Q: What does transition-state theory on optB88-vdW//r²SCAN+rVV10 give for the reaction O-H* + HfCpCl3 → O-HfCl3* + CpH (HfCpCl3 = trichloro(cyclopentadienyl)hafnium) at a full inhibitor layer of (dimethylamino)trimethylsilane (bound by SiMe3(NMe2) + H* → SiC3H9* + C2H7N; 2.8 per nm²), less one molecule per cell, on amorphous SiO2 with 4.1 OH per nm² (1.45 nm² cell, gas at 10 Pa) (remark: not checked against measurements; one patch of a glass that a learned potential made; the slab has a lower form; with estimated vibrations)?
A: The common logarithm of the net per-site reaction rate in s⁻¹ at 150 °C, competition from other reactions ignored is -7.9, the common logarithm of the net per-site reaction rate in s⁻¹ at 250 °C, competition from other reactions ignored is -6.9 and the common logarithm of the net per-site reaction rate in s⁻¹ at 350 °C, competition from other reactions ignored is -6.2.

Q: What does transition-state theory on HSE06-D3(BJ)//r²SCAN+rVV10 give for the reaction [C6H6N]* + Mo(NtBu)2(NMe2)2 → NMe2* + [C6H6N]Mo(NtBu)2(NMe2) (Mo(NtBu)2(NMe2)2 = bis(tert-butylimido)bis(dimethylamido)molybdenum) at a full inhibitor layer of aniline (bound by aniline + OH* → C6H6N* + H2O; 4.5 per nm²) on amorphous Al2O3 surface with an OH density of 7.2 nm⁻² (in-plane cell area 1.11 nm², pressure of the gas 10 Pa) (remark: not checked against measurements; a higher saddle may lie on the way; a surface atom is drawn up, over an unknown barrier; an inhibitor lifts off the surface, over an unknown barrier; crowded by its periodic images; from a constrained structure, not a true saddle; includes a rearrangement of the surface; one patch of a glass that a learned potential made; the slab has a lower form; the top may be a constrained point on the way into the layer; with estimated vibrations)?
A: The common logarithm of the net per-site reaction rate in s⁻¹ at 150 °C, competition from other reactions ignored is -40.3, the common logarithm of the net per-site reaction rate in s⁻¹ at 250 °C, competition from other reactions ignored is -32.1 and the common logarithm of the net per-site reaction rate in s⁻¹ at 350 °C, competition from other reactions ignored is -27.0.

Q: What does transition-state theory on HSE06-D3(BJ)//r²SCAN+rVV10 give for the reaction N-H* + Hf(NEtMe)4 → N-Hf(NEtMe)3* + HNEtMe (Hf(NEtMe)4 = tetrakis(ethylmethylamido)hafnium) at a full inhibitor layer of acetylacetone (enol) (bound by Hacac + NH2* → C5H7O2* + NH3; 3.4 per nm²), less one molecule per cell, on a-Si3N4 with an areal density of 4.3 per nm² for NH2 and 4.3 per nm² for NH (in-plane cell area 1.16 nm², pressure of the gas 10 Pa) (remark: not checked against measurements; crowded by its periodic images; from a constrained structure, not a true saddle; its edge-sharing tetrahedra may be unusually reactive; one patch of a glass that a learned potential made; the slab has a lower form; with estimated vibrations)?
A: The common logarithm of the net per-site reaction rate in s⁻¹ at 150 °C, competition from other reactions ignored is -26.8, the common logarithm of the net per-site reaction rate in s⁻¹ at 250 °C, competition from other reactions ignored is -22.5 and the common logarithm of the net per-site reaction rate in s⁻¹ at 350 °C, competition from other reactions ignored is -19.6.

Task: estimate the transition-state theory on rev-vdW-DF2//r²SCAN+rVV10 result for the reaction HfCl4 → HfCl3* + Cl* at a full inhibitor layer of CF3COOH (bound by CF3COOH → C2OF3* + O* + ½ H2; 3.4 per nm²), less one molecule per cell, on clean (110) facet of W (in-plane cell area 1.48 nm², pressure of the gas 10 Pa) (remark: not checked against measurements; an unconfirmed saddle; the product can fall back, so it assumes a further step that takes 1 s; with estimated vibrations).
Answer: common logarithm of the net per-site reaction rate in s⁻¹ at 150 °C, competition from other reactions ignored 4.2, common logarithm of the net per-site reaction rate in s⁻¹ at 250 °C, competition from other reactions ignored 2.2 and common logarithm of the net per-site reaction rate in s⁻¹ at 350 °C, competition from other reactions ignored -0.3

Q: What does transition-state theory on r²SCAN+rVV10 give for the reaction [C2H3O2]* + HfCp(NMe2)3 → NMe2* + [C2H3O2]Hf(C5H5)(NMe2)2* (HfCp(NMe2)3 = (cyclopentadienyl)tris(dimethylamido)hafnium) at a full inhibitor layer of acetic acid (bound by AcOH → C2H3O2* + ½ H2; 7.6 per nm²), less one molecule per cell, on clean (0001) facet of Ru (in-plane cell area 1.57 nm², pressure of the gas 10 Pa) (remark: not checked against measurements; from a constrained structure, not a true saddle; the final products' energy is unknown; with estimated vibrations)?
A: The common logarithm of the net per-site reaction rate in s⁻¹ at 150 °C, competition from other reactions ignored is -43.4, the common logarithm of the net per-site reaction rate in s⁻¹ at 250 °C, competition from other reactions ignored is -36.4 and the common logarithm of the net per-site reaction rate in s⁻¹ at 350 °C, competition from other reactions ignored is -31.7.

Q: What does transition-state theory on ωB97M-V//r²SCAN+rVV10 give for the reaction O-H* + HfI4 → O-HfI3* + HI at a full inhibitor layer of ethanol (bound by EtOH + OH* → C2H5O* + H2O; 5.9 per nm²) on amorphous HfO2 surface with an OH density of 6.7 nm⁻² (in-plane cell area 1.19 nm², pressure of the gas 10 Pa) (remark: not checked against measurements; a lower path may exist; an unconfirmed saddle; one patch of a glass that a learned potential made; the separated products may be too high; with estimated vibrations)?
A: The common logarithm of the net per-site reaction rate in s⁻¹ at 150 °C, competition from other reactions ignored is 3.7, the common logarithm of the net per-site reaction rate in s⁻¹ at 250 °C, competition from other reactions ignored is 2.8 and the common logarithm of the net per-site reaction rate in s⁻¹ at 350 °C, competition from other reactions ignored is 2.1.

Q: What does transition-state theory on optB88-vdW//r²SCAN+rVV10 give for the reaction Ru(tmm)(CO)3 → Ru(tmm)(CO)2* + CO* (Ru(tmm)(CO)3 = tricarbonyl(trimethylenemethane)ruthenium) at a full inhibitor layer of butanethiol (bound by BuSH → C4H9S* + ½ H2; 5.6 per nm²) on TiN(100) (clean surface) (in-plane cell area 1.78 nm², pressure of the gas 10 Pa) (remark: not checked against measurements; from a constrained structure, not a true saddle; its electronic state is in doubt; the final products' energy is unknown; the inhibitors move aside, over an unknown barrier; the reference layer relaxed to a lower form; with estimated vibrations)?
A: The common logarithm of the net per-site reaction rate in s⁻¹ at 150 °C, competition from other reactions ignored is -67.5, the common logarithm of the net per-site reaction rate in s⁻¹ at 250 °C, competition from other reactions ignored is -55.1 and the common logarithm of the net per-site reaction rate in s⁻¹ at 350 °C, competition from other reactions ignored is -46.6.